We ran PBE0-D3(BJ) on the gas-phase reaction Cu(OAc) → Cu + OAc and found that its shortest Cu-O distance to the leaving ligand in the reactant is 2.041 Å, its longest Cu-O distance to the leaving ligand in the reactant is 2.044 Å, its total Wiberg-Mayer bond order to the leaving ligand is 0.54, its Bader charge on the leaving ligand in the reactant is -0.68 e and its electronic dissociation energy to unrelaxed fragments is 333 kJ/mol.